Computed values

[r²SCAN+rVV10] MFM capacitor at V = 0 (film: Pca21 HfO2 (001), both electrodes: TiN (111) with Ti termination), 8 cation planes thick, rock-salt TiN strained to fit the film, abrupt single-domain model, polarization counted from cubic fluorite, with 1/2 O added for each outermost cation at its top interface, polarized away from the top interface, at the interface that the polarization points toward (remark: not checked against measurements): number of contacts per unit area between film O and electrode Ti atoms = 12.7 per nm², minimum O(film)–Ti(electrode) interatomic distance d_min = 1.97 Å, average contact length d_avg from oxygen in the film to titanium in the electrode = 2.12 Å, number of contacts per unit area between film Hf and electrode Ti atoms = 28.0 per nm², minimum Hf(film)–Ti(electrode) interatomic distance d_min = 2.84 Å, average contact length d_avg from hafnium in the film to titanium in the electrode = 3.29 Å